DFT-r2SCAN gives an In atom (bonded to 5 O at 2.12 to 2.22 Å) (the lower in coupling of 2 such) in amorphous In-Ga oxide (In:Ga = 3:1) (defect-free, quenched sample 8) (remark: such values missed their lab check, which had only other elements; a learned potential made the glass) a nuclear quadrupole interaction constant C_Q(¹¹⁵In) of -136 MHz and a quadrupolar asymmetry of 0.44.
LAK on r2SCAN geometries predicts that an In atom (bonded to 6 O; 3.67 Å from the defect) at an O vacancy (charge 0; the missing O was bonded to 4 In; nearest metals In at 1.7 Å, In at 2.0 Å, In at 2.3 Å, In at 2.7 Å and In at 3.4 Å) in amorphous In2O3 (a-In2O3) (remark: such values missed their lab check, which had only other elements; a learned potential made the glass) has a nuclear quadrupole interaction constant C_Q(¹¹⁵In) of 130 MHz.
HSE06 on r2SCAN geometries gives an In atom (bonded to 6 O; 2.53 Å from the defect) at interstitial H (charge -1; as a hydroxyl; nearest metals In at 2.2 Å, In at 2.5 Å, Zn at 2.5 Å, In at 2.9 Å and Zn at 3.2 Å) in amorphous In-Zn oxide (In:Zn = 2:1) (remark: such values missed their lab check, which had only other elements; a learned potential made the glass; it may ionize in a larger cell; metals trap two of the electrons, and in HSE06 such forms are almost never as stable as charge +1) a nuclear quadrupole interaction constant C_Q(¹¹⁵In) of 169 MHz.
HSE06 on r2SCAN geometries predicts that an In atom (bonded to 5 O at 2.09 to 2.22 Å) in indium zinc oxide (amorphous, 1 In per 5 Zn) (pristine structure from quench run 3) (remark: such values missed their lab check, which had only other elements; a learned potential made the glass) has a nuclear quadrupole interaction constant C_Q(¹¹⁵In) of 157 MHz.
DFT-r2SCAN predicts that an In atom (bonded to 5 O at 2.02 to 2.31 Å) in amorphous In-Zn oxide (In:Zn = 5:1) (defect-free, quenched sample 7) (remark: such values missed their lab check, which had only other elements; a learned potential made the glass) has a nuclear quadrupole interaction constant C_Q(¹¹⁵In) of -173 MHz and a quadrupolar asymmetry of 0.33.
LAK on r2SCAN geometries gives an In atom (neighbours O at 2.17, 2.19, 2.20, 2.24 and 2.26 Å; H at 1.87 Å; nearest metal Ga at 3.15 Å; 1.87 Å from the defect) at an O vacancy with one H 2.2 Å away (charge -1; as H on metal; the missing O was bonded to 1 In and 2 Ga; the metals nearest to the vacant site are Ga at 1.0 Å, Ga at 1.8 Å, In at 2.7 Å, In at 3.0 Å and Zn at 3.4 Å) in a-In–Ga–Zn–O with cation ratio In:Ga:Zn = 2:1:1 (remark: such values missed their lab check, which had only other elements; a learned potential made the glass; metals trap two of the electrons, and in HSE06 such forms are almost never as stable as charge +1) a nuclear quadrupole interaction constant C_Q(¹¹⁵In) of -165 MHz and a quadrupolar asymmetry of 0.31.
LAK on r2SCAN geometries gives an In atom (bonded to 6 O; 3.88 Å from the defect) at an O vacancy holding two H (charge 0; as two H on metals; the missing O was bonded to 2 In and 2 Zn; nearest metals In at 2.0 Å, Zn at 2.0 Å, Zn at 2.2 Å, In at 2.7 Å and Ga at 3.3 Å) in InGaZnO4 (amorphous, quench rate = 3 K/ps) (remark: such values missed their lab check, which had only other elements; a learned potential made the glass; the sign means little, as η is near 1) a nuclear quadrupole interaction constant C_Q(¹¹⁵In) of 124 MHz.
DFT-r2SCAN predicts that an In atom (bonded to 5 O and 1 H; to 6 O without the defect; 2.08 Å from the defect) at an O vacancy holding one H (charge +1; as H on metal; the missing O was bonded to 2 In, 1 Ga and 1 Zn; nearest metals Ga at 1.6 Å, Zn at 2.1 Å, In at 2.4 Å, In at 2.5 Å and Ga at 3.2 Å) in a-In–Ga–Zn–O with cation ratio In:Ga:Zn = 4:1:1 (remark: such values missed their lab check, which had only other elements; a learned potential made the glass) has a nuclear quadrupole interaction constant C_Q(¹¹⁵In) of -160 MHz and a quadrupolar asymmetry of 0.80.
HSE06 on r2SCAN geometries gives an In atom (bonded to 5 O; 2.56 Å from the defect) at interstitial H (charge +1; as a hydroxyl; nearest metals In at 2.5 Å, In at 2.6 Å, In at 2.7 Å, Ga at 2.7 Å and Zn at 3.0 Å) in a-In–Ga–Zn–O with cation ratio In:Ga:Zn = 5:1:6 (remark: such values missed their lab check, which had only other elements; a learned potential made the glass) a nuclear quadrupole interaction constant C_Q(¹¹⁵In) of 178 MHz.
DFT-r2SCAN predicts that an In atom (bonded to 6 O at 2.05 to 2.48 Å) in amorphous In-Ga-Zn oxide (In:Ga:Zn = 1:3:2) (defect-free, quenched sample 8) (remark: such values missed their lab check, which had only other elements; a learned potential made the glass) has a nuclear quadrupole interaction constant C_Q(¹¹⁵In) of 259 MHz and a quadrupolar asymmetry of 0.87.
HSE06 on r2SCAN geometries gives an In atom (bonded to 5 O at 2.10 to 2.17 Å) in indium gallium oxide (amorphous, 2 In per 1 Ga) (pristine structure from quench run 7) (remark: such values missed their lab check, which had only other elements; a learned potential made the glass) a nuclear quadrupole interaction constant C_Q(¹¹⁵In) of 231 MHz.
LAK on r2SCAN geometries predicts that an In atom (bonded to 5 O; 3.80 Å from the defect) at an O vacancy holding one H (charge -1; as H on metal; the missing O was bonded to 4 In; nearest metals In at 2.0 Å, In at 2.4 Å, Zn at 2.6 Å, In at 2.8 Å and In at 2.8 Å) in a-In–Ga–Zn–O with cation ratio In:Ga:Zn = 10:1:1 (remark: such values missed their lab check, which had only other elements; a learned potential made the glass; it may ionize in a larger cell; metals trap two of the electrons, and in HSE06 such forms are almost never as stable as charge +1; includes a lasting rearrangement of the glass) has a nuclear quadrupole interaction constant C_Q(¹¹⁵In) of 192 MHz.
LAK on r2SCAN geometries predicts that an In atom (bonded to 6 O; 3.32 Å from the defect) at an O vacancy holding one H (charge -1; as H on metal; the missing O was bonded to 1 In and 3 Zn; nearest metals In at 1.7 Å, Zn at 1.9 Å, Zn at 2.0 Å, Zn at 2.2 Å and Zn at 3.1 Å) in indium zinc oxide (amorphous, 1 In per 3 Zn) (remark: such values missed their lab check, which had only other elements; a learned potential made the glass; it may ionize in a larger cell; metals trap two of the electrons, and in HSE06 such forms are almost never as stable as charge +1) has a nuclear quadrupole interaction constant C_Q(¹¹⁵In) of 135 MHz.
DFT-r2SCAN gives an In atom (bonded to 6 O at 2.09 to 2.58 Å) in amorphous In-Ga-Zn oxide (In:Ga:Zn = 3:1:1) (defect-free, quenched sample 8) (remark: such values missed their lab check, which had only other elements; a learned potential made the glass) a nuclear quadrupole interaction constant C_Q(¹¹⁵In) of 162 MHz and a quadrupolar asymmetry of 0.12.
HSE06 on r2SCAN geometries predicts that an In atom (bonded to 6 O; 3.62 Å from the defect) at an O vacancy with one H 2.7 Å away (charge -1; as H on metal; the missing O was bonded to 1 In and 2 Ga; the metals nearest to the vacant site are Ga at 0.8 Å, In at 2.3 Å, Ga at 2.8 Å, Ga at 3.2 Å and Ga at 3.5 Å) in indium gallium oxide (amorphous, 1 In per 2 Ga) (remark: such values missed their lab check, which had only other elements; a learned potential made the glass; metals trap two of the electrons, and in HSE06 such forms are almost never as stable as charge +1) has a nuclear quadrupole interaction constant C_Q(¹¹⁵In) of 150 MHz.
LAK on r2SCAN geometries gives an In atom (bonded to 6 O; 2.86 Å from the defect) at an O vacancy (charge 0; the missing O was bonded to 1 In and 2 Ga; nearest metals In at 1.6 Å, Ga at 1.8 Å, Ga at 2.1 Å, In at 2.9 Å and In at 3.6 Å) in a-In–Ga–Zn–O with cation ratio In:Ga:Zn = 2:3:1 (remark: such values missed their lab check, which had only other elements; a learned potential made the glass; the sign means little, as η is near 1) a nuclear quadrupole interaction constant C_Q(¹¹⁵In) of -58 MHz.
DFT-r2SCAN predicts that an In atom (bonded to 6 O at 2.05 to 2.48 Å) in indium zinc oxide (amorphous, 1 In per 2 Zn) (pristine structure from quench run 7) (remark: such values missed their lab check, which had only other elements; a learned potential made the glass) has a nuclear quadrupole interaction constant C_Q(¹¹⁵In) of -277 MHz and a quadrupolar asymmetry of 0.58.
LAK on r2SCAN geometries gives an In atom (with a share of the trapped electrons; neighbours O at 2.11, 2.19, 2.24 and 2.30 Å; nearest metal Ga at 2.62 Å; 3.51 Å from the defect) at an O vacancy holding one H (charge -1; as H on metal; the missing O was bonded to 3 Ga; nearest metals Ga at 1.9 Å, Ga at 2.1 Å, Ga at 2.2 Å, Ga at 3.2 Å and Ga at 3.3 Å) in indium gallium oxide (amorphous, 1 In per 5 Ga) (remark: such values missed their lab check, which had only other elements; a learned potential made the glass; metals trap two of the electrons, and in HSE06 such forms are almost never as stable as charge +1) a nuclear quadrupole interaction constant C_Q(¹¹⁵In) of 345 MHz and a quadrupolar asymmetry of 0.38.
HSE06 on r2SCAN geometries predicts that an In atom (bonded to 6 O at 2.08 to 2.26 Å) in indium zinc oxide (amorphous, 1 In per 1 Zn) (pristine structure from quench run 5) (remark: such values missed their lab check, which had only other elements; a learned potential made the glass) has a nuclear quadrupole interaction constant C_Q(¹¹⁵In) of -198 MHz.
LAK on r2SCAN geometries predicts that an In atom (bonded to 5 O; 2.18 Å from the defect) at an O vacancy holding one H (charge -1; as H on metal; the missing O was bonded to 4 In; nearest metals In at 1.7 Å, In at 1.8 Å, In at 2.2 Å, In at 2.4 Å and Zn at 3.2 Å) in amorphous In-Ga-Zn oxide (In:Ga:Zn = 5:1:3) (remark: such values missed their lab check, which had only other elements; a learned potential made the glass; it may ionize in a larger cell; metals trap two of the electrons, and in HSE06 such forms are almost never as stable as charge +1) has a nuclear quadrupole interaction constant C_Q(¹¹⁵In) of 193 MHz.